| Crystal | System | Theory | Remark | Result |
|---|---|---|---|---|
| third transition state in the aqueous oxidation of the Ge-Si bond of Ge(SiH3)(OH)2-SiH3 (a cluster model of SiGe) by H2O2 with H3O⁺ | 3 further explicit waters, etchant at 1 mol/L, its parts already together, multistep oxidation; at this point: 2 Ge-O bonds form, O-O breaks and 2 H transfers | B3LYP-D4/C-PCM | - | Ge-Si distance (bond to the leaving group) 3.148 Å; magnitude of the imaginary frequency 441 cm-1; Ge-O distance (forming bond) 2.206 Å; angle between the forming bond and the bond to the leaving group 32 degrees |
| wurtzite AlN | Ga_Al-v_N pair, charge +2, spin 1/2, about Cs symmetry, nucleus: Al with 4 N at 1.87 to 1.92 Å, 6.35 Å from the atom with the most spin, mean of 2 alike | PBEsol on HSE06 geometries | rough, as it's sensitive to the k-mesh; the isotropic part lacks core polarization | isotropic ²⁷Al hyperfine coupling a 10.1 MHz; axial ²⁷Al hyperfine coupling b (A∥ = a + 2b) 0.45 MHz |